Calculated properties

With r2SCAN, from the optical spectrum, we obtain for ZnSc$_{8}$Ti$_{9}$N$_{18}$ (C2/m) a plasma energy of the free electrons of 4.08 eV. Calculations on In$_{5}$SnO$_{6}$(OH)$_{6}$ (P1) with r2SCAN, from the optical spectrum yield a plasma energy of the free electrons of 2.69 eV. Calculations on AgSb$_{2}$As (P4mm) with r2SCAN, from the optical spectrum yield a plasma energy of the free electrons of 6.37 eV. With r2SCAN+rVV10, from the optical spectrum, we obtain for LiMgPtAuSb$_{2}$ (Pmm2) a plasma energy of the free electrons of 5.51 eV.